First-principles data

We ran PBEsol on Li2NbAsO6 (R3) (+3% uniaxial strain along [0001], other dimensions held) and found that its energy relative to the unstrained cell is 2.649 meV/atom and its uniaxial stress, positive in tension is 3.196 GPa.

We ran rigid-ion Morse (force field) on tetragonal BaTiO3 (ε_[110] = +2.4%, uniaxial) (remark: doubtful) and found that its energy relative to the unstrained cell is 5.032 meV/atom and its uniaxial stress, positive in tension is 5.160 GPa.

When HfZr2TiO8 (P-42m) (+1.5% uniaxial strain along [001], other dimensions held) is calculated with PBEsol, the energy relative to the unstrained cell is 2.637 meV/atom and the uniaxial stress, positive in tension is 5.613 GPa.

We ran MACE-MPA-0 (machine-learned potential) on HfZr2Ti2N5 (#160) (-0.75% isotropic strain within the (0001) plane) and found that its energy relative to the unstrained cell is 1.760 meV/atom and its mean in-plane stress, positive in tension is -3.410 GPa.

When GaAlAsP (#8) (ε_[100] = -1.5%, uniaxial) is calculated with GFN1-xTB (tight binding), the energy relative to the unstrained cell is 1.418 meV/atom and the uniaxial stress, positive in tension is -1.369 GPa.

We ran MACE-MPA-0 (machine-learned potential) on FeB-type TiSi (+3% isotropic strain within the (010) plane) and found that its energy relative to the unstrained cell is 19.25 meV/atom and its mean in-plane stress, positive in tension is 6.555 GPa.

When Hf6CN5 (P-3m1) (+1% uniaxial strain along [1-100], other dimensions held) is calculated with PET-OMat-S (machine-learned potential), the energy relative to the unstrained cell is 1.597 meV/atom and the uniaxial stress, positive in tension is 4.260 GPa.

When GaB4N3P2 (#160) (+3% isotropic strain within the (0001) plane) is calculated with GFN1-xTB (tight binding), the energy relative to the unstrained cell is 20.83 meV/atom and the mean in-plane stress, positive in tension is 11.00 GPa.

We ran PET-OMat-S (machine-learned potential) on CsK (#221) (-1% isotropic strain within the (001) plane) and found that its energy relative to the unstrained cell is -0.522 meV/atom and its mean in-plane stress, positive in tension is 0.032 GPa.

When GaAlO3 (#148) (+0.75% isotropic strain within the (0001) plane) is calculated with MACE-MPA-0 (machine-learned potential), the energy relative to the unstrained cell is 1.577 meV/atom and the mean in-plane stress, positive in tension is 3.575 GPa.

We ran PET-MAD-S 1.6+D3(BJ) (machine-learned potential) on In4Se3S (P3m1) (-0.75% biaxial strain in the (0001) plane) and found that its energy relative to the unstrained cell is 0.906 meV/atom and its mean in-plane stress, positive in tension is -0.692 GPa.

When 19H-SiC (P3m1) (-0.5% biaxial strain in the (10-10) plane) is calculated with Tersoff (force field), the energy relative to the unstrained cell is 0.916 meV/atom and the mean in-plane stress, positive in tension is -2.939 GPa.